Computed values

formula  case  method  remark  result
amorphous SiO2 with 4.1 OH per nm²  reaction Ru(PhEt)(Et-chd) → Ru(PhEt)* + Et-chd (Ru(PhEt)(Et-chd) = (1-ethyl-1,4-cyclohexadiene)(ethylbenzene)ruthenium) at a full inhibitor layer of butylphosphonic acid (bound by BuPO3H2 + OH* → PC4H10O3* + H2O; 3.4 per nm²), less one molecule per cell,, 1.45 nm² cell  r²SCAN+rVV10  not checked against measurements; from a constrained structure, not a true saddle; one patch of a glass that a learned potential made; the constraint may raise the top; the slab has a lower form; the true top may be higher  transition-state energy relative to the separated reactants 2.29 eV; barrier height measured from the adsorbed state 3.24 eV; inhibitor-induced shift in transition-state energy (inhibited minus uninhibited surface, each at its best site) 1.99 eV
bare W(110)  reaction HfCp(NMe2)3 → C11H22HfN3* + H* (by C-H scission; HfCp(NMe2)3 = (cyclopentadienyl)tris(dimethylamido)hafnium) at a full inhibitor layer of trichloro(propyl)silane (bound by Si(nPr)Cl3 → SiC3H7* + 3 Cl*; 1.3 per nm²), less one molecule per cell,, 1.48 nm² cell  optB88-vdW//r²SCAN+rVV10  not checked against measurements; an unconfirmed saddle; the inhibitors move aside, over an unknown barrier  transition-state energy relative to the separated reactants -2.36 eV; barrier height measured from the adsorbed state 0.35 eV; inhibitor-induced shift in transition-state energy (inhibited minus uninhibited surface, each at its best site) 0.16 eV
amorphous Si3N4, surface groups: 4.3 NH2/nm² + 4.3 NH/nm²  reaction [C4H11N]* + HfCl4 → [C4H11N]·HfCl4 at a full inhibitor layer of butylamine (bound by BuNH2 → C4H11N*; 1.7 per nm²), less one molecule per cell,, cell footprint 1.16 nm²  rev-vdW-DF2//r²SCAN+rVV10  not checked against measurements; its edge-sharing tetrahedra may be unusually reactive; one patch of a glass that a learned potential made; the reference layer relaxed to a lower form; the slab has a lower form  transition-state energy relative to the separated reactants -0.23 eV; barrier height measured from the adsorbed state 2.21 eV; reaction energy with the products still adsorbed, referenced to the separated reactants -0.40 eV; ΔE_rxn (separated reactants → separated products) 0.66 eV
bare Ru(0001)  reaction Hf(OtBu)4 → C16H35HfO4* + H* (by C-H scission; Hf(OtBu)4 = tetrakis(tert-butoxo)hafnium) at a full inhibitor layer of pyridine (bound by pyridine → pyridine*; 2.5 per nm²), 1.57 nm² cell  rev-vdW-DF2//r²SCAN+rVV10  not checked against measurements; the inhibitors move aside, over an unknown barrier  transition-state energy relative to the separated reactants 1.02 eV; barrier height measured from the adsorbed state 1.99 eV; inhibitor-induced shift in transition-state energy (inhibited minus uninhibited surface, each at its best site) 2.56 eV; reaction energy with the products still adsorbed, referenced to the separated reactants 0.28 eV